Q: What does r2SCAN give for CaO$_6$Ta$_2$ (space group C2/m, No. 12)?
A: The lowest optical phonon at the zone centre (negative if imaginary) is 118.0 cm⁻¹, the mean lattice thermal conductivity at 300 K is 7.543 W/(m K) and the mean lattice thermal conductivity at 300 K with a single isotope of each element is 7.559 W/(m K).

Task: estimate the PBEsol result for B$_2$O$_6$PbSn (space group R$\bar{3}$, No. 148) (+1% [0001] uniaxial strain).
Answer: lowest optical phonon at the zone centre (negative if imaginary) 82.41 cm⁻¹, mean electronic relative permittivity 4.035, long-wavelength refractive index (mean over directions) 2.009 and birefringence (extraordinary less ordinary index) -0.097

Q: What does HSE06+D3(BJ) give for 2H-NbSe$_2$ (shear strain of +1.5% between the [1$\bar{1}$00] and [0001] directions)?
A: The lowest optical phonon at the zone centre (negative if imaginary) is 22.83 cm⁻¹.

Task: estimate the PBEsol result for In$_2$SSe$_2$ (space group Cc, No. 9).
Answer: lowest optical phonon at the zone centre (negative if imaginary) 34.83 cm⁻¹

Task: estimate the PET-OMat-S+D3(BJ) (machine-learned potential) result for Al5AsSb4 (space group I-4).
Answer: lowest optical phonon at the zone centre (negative if imaginary) 80.09 cm⁻¹, mean lattice thermal conductivity at 300 K 28.38 W/(m K), lattice thermal conductivity across the c axis at 300 K 28.76 W/(m K), lattice thermal conductivity along the c axis at 300 K 27.63 W/(m K) and mean lattice thermal conductivity at 300 K with a single isotope of each element 28.77 W/(m K)

Task: estimate the PET-MAD-S 1.6 (machine-learned potential) result for AlCuPdRh (space group F$\bar{4}$3m, No. 216) (pressurized to 6 GPa).
Answer: lowest optical phonon at the zone centre (negative if imaginary) 189.1 cm⁻¹

Q: What does PBEsol give for CO$_2$ (space group Ibam, No. 72)?
A: The lowest optical phonon at the zone centre (negative if imaginary) is -181.7 cm⁻¹, the mean electronic relative permittivity is 3.301 and the long-wavelength refractive index (mean over directions) is 1.817.
Experiment gives CO2 (cubic) a refractive index of 1.4 (at 589 nm, solid CO2).

Task: estimate the r2SCAN result for CaF$_2$ (space group P$\bar{6}$2m, No. 189).
Answer: lowest optical phonon at the zone centre (negative if imaginary) 83.36 cm⁻¹, mean electronic relative permittivity 2.351, long-wavelength refractive index (mean over directions) 1.533 and birefringence (extraordinary less ordinary index) -0.014
Measurements on CaF2 (Fm-3m) find an electronic permittivity of 2.06, a refractive index of 1.4 (approximate) and a size of the birefringence of 0.0025 (evaporated film, from columnar microstructure, optic axis normal to film).